DFT results

## a shorted capacitor of polar (Pca21) Hf0.5Zr0.5O2 (001) between Ti-ended TiN(111) electrodes, 8 cation planes thick, ordered alloy, rock-salt TiN strained to fit the film, abrupt single-domain model, polarization counted from cubic fluorite, with 1/6 O added for each outermost cation at its top interface, polarized away from the top interface
PBEsol with a finer k-mesh on r2SCAN+rVV10 geometries results
remark: not checked against measurements; the film became distorted at an interface; the reference film became distorted at an interface; includes any change in the interface's reconstruction
ΔE vs. stoichiometric interface (ref. O2, 0 K, no correction): -5.19 eV per O added

## polar Pca2_1 Hf0.5Zr0.5O2(111) slab between the (0001) faces of two ruthenium electrodes shorted together, 6-cation-layer ordered-alloy film, hcp Ru coherently strained to it, single domain, abrupt interfaces, cubic fluorite as the polarization reference, 1/2 O added at the top contact per cation of the outermost layer, polarized downward
RPBE on r2SCAN+rVV10 geometries results
remark: not checked against measurements; includes any change in the interface's reconstruction
ΔE vs. stoichiometric interface (ref. O2, 0 K, no correction): -1.90 eV per O added

## polar Pca2_1 Hf0.5Zr0.5O2(001) slab between the (110) faces of two molybdenum electrodes shorted together, 8 cation monolayers of ordered alloy, misfit taken up by straining the bcc Mo, abrupt interfaces, no domain walls, 1/6 ML of O added at the top interface (ML = one per outermost cation), downward polarization referred to cubic fluorite
PBEsol with a finer k-mesh on r2SCAN+rVV10 geometries results
remark: not checked against measurements; includes any change in the interface's reconstruction
ΔE vs. stoichiometric interface (ref. O2, 0 K, no correction): -4.03 eV per O added

## polar Pca2_1 Hf0.5Zr0.5O2(001) slab between the (110) faces of two tungsten electrodes shorted together, t = 8 cation layers, ordered alloy, bcc W strained to film, monodomain, abrupt interfaces, P = 0 for cubic fluorite, +1/6 O per outermost cation at top interface, P up (toward top)
RPBE on r2SCAN+rVV10 geometries results
remark: not checked against measurements; includes any change in the interface's reconstruction
ΔE vs. stoichiometric interface (ref. O2, 0 K, no correction): -3.65 eV per O added